First-principles data

* the aqueous cleavage of the Hf-O bond of Hf(OH)3-OHf(OH)3 (a cluster model of HfO2) by H2SO4, 3 further explicit waters, etchant at 1 mol/L, its parts already together, a path on which the metal first binds the new group: LC-ωPBE-D3(BJ)/SMD//B3LYP-D4 (remark: this method missed its lab check; in ωB97M-V/SMD it lies below a neighboring minimum, so is no barrier from that side; includes the metal's uptake of water; the metal may hold too few waters; forms with a further bridge, which can be much lower, were left out) relative free energy of the second transition structure (H transfer) at 25 °C, with the sum of the isolated reactants set to zero -142.5 kJ/mol
* the aqueous cleavage of the Si-N bond of Si(OH)3-NHSiH3 (a cluster model of silicon nitride) by water, 3 further explicit waters, in pure water, associative path: PBE0-D3(BJ)/SMD//B3LYP-D4 (remark: this method missed its lab check; in ωB97M-V/SMD it lies below a neighboring minimum, so is no barrier from that side) Gibbs free energy change ΔG on going from the separated reactants to the second TS (Si–N scission) at 25 °C 26.2 kJ/mol
* the aqueous cleavage of the Ga-O bond of Ga(OH)2(H2O)-OZn(OH)(H2O)2 (a cluster model of an oxide of In, Ga, Zn or Sn, such as IGZO or ITO) by oxalic acid, 3 further explicit waters, etchant at 1 mol/L, a path on which the metal first binds the new group: ωB97M-V/SMD//B3LYP-D4 (remark: this method missed its lab check; no saddle was found, so a constrained structure stands in for it; includes the metal's uptake of water; the metal may hold too few waters; forms with a further bridge, which can be much lower, were left out) G(TS2) − ΣG(isolated reactants) for the Ga–O bond-forming step at 25 °C -34.8 kJ/mol, relative Gibbs energy of TS4 (Ga-O bond breaking, 25 °C, separated reactants set to zero) -25.3 kJ/mol
* HF-assisted B–F bond hydrolysis in aqueous [B(OH)F2-F]⁻, 3 further explicit waters, etchant at 1 mol/L, dissociative path: LC-ωPBE-D3(BJ)/SMD//B3LYP-D4 (remark: this method missed its lab check; no saddle was found, so a constrained structure stands in for it) G(TS2) − ΣG(isolated reactants) for the B–O bond-forming step at 25 °C 91.4 kJ/mol
* wet-etch step in which aqueous F⁻ breaks the Si(OH)F-Si bond on a Si(100)-like edge of the H-capped Si10 cage, 3 further explicit waters, etchant at 1 mol/L, associative path: ωB97M-V/SMD//B3LYP-D4 (remark: this method missed its lab check; no saddle was found, so a constrained structure stands in for it) Gibbs free energy of TS2 (Si–Si bond cleavage) relative to the separated reactants at 25 °C 14.7 kJ/mol
* the aqueous cleavage of the Si-O bond of Si(OH)3-OSi(OH)3 (a cluster model of SiO2) by HF2⁻ with NH4⁺, 3 further explicit waters, etchant at 1 mol/L, its parts already together, associative path: r2SCAN-D4/SMD//B3LYP-D4 (remark: this method missed its lab check; in ωB97M-V/SMD it lies below a neighboring minimum, so is no barrier from that side) Gibbs energy ΔG at 25 °C of transition state 2 (2 hydrogen transfers) referenced to infinitely separated reactants 17.9 kJ/mol
* aqueous cleavage of the Si-As bond of SiH2(OH)-AsH2 (a cluster model of arsenic-doped silicon) by OH⁻, 3 further explicit waters, etchant at 1 mol/L, associative path: PBE0-D3(BJ)/SMD//B3LYP-D4 (remark: this method missed its lab check; in ωB97M-V/SMD it lies below a neighboring minimum, so is no barrier from that side) Gibbs free energy change ΔG on going from the separated reactants to the second TS (Si–As scission) at 25 °C 4.9 kJ/mol
* the aqueous cleavage of the Si-Sn bond of Si(OH)3-SnH3 (a cluster model of SiGeSn) by F⁻, 3 further explicit waters, etchant at 1 mol/L, associative path: ωB97M-V/SMD//B3LYP-D4 (remark: this method missed its lab check; in ωB97M-V/SMD it lies below a neighboring minimum, so is no barrier from that side) Gibbs free energy change ΔG on going from the separated reactants to the second TS (Si–Sn scission) at 25 °C 12.0 kJ/mol
* Si(OH)2F–OSi(OH)3 + H2O (aqueous Si–O cleavage, SiO2 cluster model), 3 further explicit waters, in pure water, associative path: LC-ωPBE-D3(BJ)/SMD//B3LYP-D4 (remark: this method missed its lab check; in ωB97M-V/SMD it lies below a neighboring minimum, so is no barrier from that side) relative free energy of the second transition structure (H transfer) at 25 °C, with the sum of the isolated reactants set to zero 38.6 kJ/mol, ΔG‡ for H transfer via TS3 measured from the separated reactants at 25 °C 46.2 kJ/mol
* Si(SiH3)(OH)2-SiH3 + OH⁻ + N(CH3)4⁺ (aqueous Si–Si cleavage, Si cluster model), 3 further explicit waters, etchant at 1 mol/L, its parts already together, associative path: ωB97M-V/SMD//B3LYP-D4 (remark: this method missed its lab check; in ωB97M-V/SMD it lies below a neighboring minimum, so is no barrier from that side) Gibbs free energy of TS2 (Si–Si bond cleavage) relative to the separated reactants at 25 °C -3.6 kJ/mol
* the aqueous cleavage of the Ge-Si bond of Ge(SiH3)(OH)2-SiH3 (a cluster model of SiGe) by HF with H3O⁺, 3 further explicit waters, etchant at 1 mol/L, its parts already together, associative path: PBE0-D3(BJ)/SMD//B3LYP-D4 (remark: this method missed its lab check; in ωB97M-V/SMD it lies below a neighboring minimum, so is no barrier from that side) Gibbs free energy of TS2 (Ge–Si bond cleavage with H transfer) relative to the separated reactants at 25 °C 156.4 kJ/mol, Gibbs energy ΔG of transition state 3 (involving 2 hydrogen transfers) at 25 °C referenced to the reactants at infinite separation 150.0 kJ/mol
* Si-Sn bond breaking by F⁻(aq) in SiGeSn modeled as a SiH3-SnH3 cluster, 3 further explicit waters, etchant at 1 mol/L, associative path: ωB97M-V/SMD//B3LYP-D4 (remark: this method missed its lab check; no saddle was found, so a constrained structure stands in for it) Gibbs free energy change ΔG on going from the separated reactants to the second TS (Si–Sn scission) at 25 °C 36.4 kJ/mol, Gibbs energy ΔG of transition state 3 (silicon–oxygen bond formation) at 25 °C with respect to the reactants at infinite separation 30.7 kJ/mol